First-principles data

1. C-type yttria, Ge on the Y site (Ge_Y), 6-fold O-coordinated Y site, mean distance 2.28 Å, total magnetic moment 0 μB for q = -1 and 1 μB for q = -2, metastable configuration for q = -1: HSE (remark: one vibration describes it poorly; from an extrapolated curve; such values missed their lab check) Huang–Rhys factor in charge state -2, starting from the geometry of charge state -1 71
2. monoclinic hafnia, Ta on the Hf site next to N on the O site (Ta_Hf–N_O), O site surrounded by 3 Hf atoms averaging 2.08 Å away, m_tot(q = +2) = 0 μB, m_tot(q = +1) = 1 μB: HISS (remark: one charge is never the lowest (negative U); a lower electronic state was found; one vibration describes it poorly; such values missed their lab check) Huang–Rhys factor in charge state +2, starting from the geometry of charge state +1 34, effective vibrational quantum ħΩ at charge +2 along the generalized coordinate Q between charge states +2 and +1 73 meV, Huang–Rhys factor in charge state +1, starting from the geometry of charge state +2 94, effective vibrational quantum ħΩ at charge +1 along the generalized coordinate Q between charge states +2 and +1 40 meV
3. zinc oxide (ZnO), interstitial H next to Sn on the Zn site (H_i–Sn_Zn), M_tot = 0 μ_B at q = +3, M_tot = 1 μ_B at q = +2, metastable state at q = +3: DD-r2SCAN (remark: one charge is never the lowest (negative U); the pair isn't bound at some charges; one vibration describes it poorly; such values missed their lab check) Huang–Rhys factor in charge state +3, starting from the geometry of charge state +2 45, effective vibrational quantum ħΩ at charge +3 along the generalized coordinate Q between charge states +3 and +2 48 meV, effective vibrational quantum ħΩ at charge +2 along the generalized coordinate Q between charge states +3 and +2 42 meV
4. gallium arsenide (GaAs), As self-interstitial (As_i), M_tot = 0 μ_B at q = +1, M_tot = 1 μ_B at q = 0, metastable state at q = 0: HSE (remark: one vibration describes it poorly; such values missed their lab check) Huang–Rhys factor in charge state +1, starting from the geometry of charge state 0 59, effective vibrational quantum ħΩ at charge +1 along the generalized coordinate Q between charge states +1 and 0 13 meV, effective vibrational quantum ħΩ at charge 0 along the generalized coordinate Q between charge states +1 and 0 14 meV, luminescence band width at 0 K for capture of a hole by the defect with charge 0 0.07 eV
5. sapphire (aluminum oxide), interstitial N (N_i), total magnetic moment 1 μB for q = +2 and 2 μB for q = +1: HSE (remark: the same atoms are lower as another defect; one vibration describes it poorly; such values missed their lab check) Huang–Rhys factor in charge state +2, starting from the geometry of charge state +1 24, effective vibrational quantum ħΩ at charge +2 along the generalized coordinate Q between charge states +2 and +1 99 meV, effective vibrational quantum ħΩ at charge +1 along the generalized coordinate Q between charge states +2 and +1 53 meV
6. diamond cubic Si (Fd-3m), Ge on Si's site next to interstitial Si, net spin 1 μB at charge +1 and 0 μB at charge 0, in a metastable form at charge 0: DD-r2SCAN (remark: one charge is never the lowest (negative U); it has rearranged away from the named sites; one vibration describes it poorly; such values missed their lab check) Huang–Rhys factor in charge state +1, starting from the geometry of charge state 0 25, effective vibrational quantum ħΩ at charge +1 along the generalized coordinate Q between charge states +1 and 0 18 meV, Huang–Rhys factor in charge state 0, starting from the geometry of charge state +1 18, effective vibrational quantum ħΩ at charge 0 along the generalized coordinate Q between charge states +1 and 0 12 meV, emission FWHM at 0 K for electron capture in charge state +1 0.09 eV, luminescence band width at 0 K for capture of a hole by the defect with charge 0 0.18 eV
7. bixbyite indium(III) oxide (Ia-3, cubic), missing In atom next to Ga on the In site (V_In–Ga_In), first In site 6-coordinate by O, mean 2.19 Å, second In site 6-coordinate by O, mean 2.19 Å, spin-only moments 0 μB (charge -1) and 1 μB (charge -2), charge -1 in a higher-lying local minimum: HSE (remark: a lower electronic state was found; one charge is never the lowest (negative U); one vibration describes it poorly; such values missed their lab check) Huang–Rhys factor in charge state -1, starting from the geometry of charge state -2 47, effective vibrational quantum ħΩ at charge -1 along the generalized coordinate Q between charge states -1 and -2 55 meV, effective vibrational quantum ħΩ at charge -2 along the generalized coordinate Q between charge states -1 and -2 28 meV
8. wurtzite GaN (P63mc), F on N's site next to S on N's site, net spin 0 μB at charge +3 and 1 μB at charge +2, in a metastable form at charge +3: HSE (remark: one charge is never the lowest (negative U); the pair isn't bound at some charges; one vibration describes it poorly; such values missed their lab check) Huang–Rhys factor in charge state +3, starting from the geometry of charge state +2 51, effective vibrational quantum ħΩ at charge +3 along the generalized coordinate Q between charge states +3 and +2 27 meV, effective vibrational quantum ħΩ at charge +2 along the generalized coordinate Q between charge states +3 and +2 29 meV, luminescence band width at 0 K for capture of a hole by the defect with charge +2 0.48 eV
9. HfZrO4 (Pc), S on O's site, on the O site with 2 Hf + 2 Zr neighbours at a mean 2.19 Å, net spin 0 μB at charge +4 and 1 μB at charge +3, in a metastable form at charge +3: r²SCAN (remark: it has rearranged away from the named sites; one charge is never the lowest (negative U); one vibration describes it poorly; such values missed their lab check) Huang–Rhys factor in charge state +4, starting from the geometry of charge state +3 55, effective vibrational quantum ħΩ at charge +4 along the generalized coordinate Q between charge states +4 and +3 40 meV, Huang–Rhys factor in charge state +3, starting from the geometry of charge state +4 60, effective vibrational quantum ħΩ at charge +3 along the generalized coordinate Q between charge states +4 and +3 30 meV
10. β-Ga2O3 (C2/m), Au on Ga's site, on the Ga site with 6 O neighbours at a mean 2.00 Å, net spin 1 μB at charge -1 and 0 μB at charge -2: DD-r2SCAN (remark: it has rearranged away from the named sites; one vibration describes it poorly; such values missed their lab check) Huang–Rhys factor in charge state -1, starting from the geometry of charge state -2 120, effective vibrational quantum ħΩ at charge -1 along the generalized coordinate Q between charge states -1 and -2 13 meV, Huang–Rhys factor in charge state -2, starting from the geometry of charge state -1 130, effective vibrational quantum ħΩ at charge -2 along the generalized coordinate Q between charge states -1 and -2 13 meV
11. wurtzite AlN (P63mc), Zn on Al's site next to interstitial H, net spin 0 μB at charge 0 and 1 μB at charge -1, in a metastable form at charge 0: DD-r2SCAN (remark: one charge is never the lowest (negative U); one vibration describes it poorly; such values missed their lab check) Huang–Rhys factor in charge state 0, starting from the geometry of charge state -1 110, effective vibrational quantum ħΩ at charge 0 along the generalized coordinate Q between charge states 0 and -1 40 meV, effective vibrational quantum ħΩ at charge -1 along the generalized coordinate Q between charge states 0 and -1 42 meV, luminescence band width at 0 K for capture of a hole by the defect with charge -1 0.48 eV
12. gallium antimonide (GaSb), missing Sb atom (V_Sb), total magnetic moment 0 μB for q = +1 and 1 μB for q = 0: HISS (remark: one charge is never the lowest (negative U); one vibration describes it poorly; such values missed their lab check) Huang–Rhys factor in charge state +1, starting from the geometry of charge state 0 39, effective vibrational quantum ħΩ at charge +1 along the generalized coordinate Q between charge states +1 and 0 11 meV, Huang–Rhys factor in charge state 0, starting from the geometry of charge state +1 26, effective vibrational quantum ħΩ at charge 0 along the generalized coordinate Q between charge states +1 and 0 11 meV, luminescence band width at 0 K for capture of a hole by the defect with charge 0 0.13 eV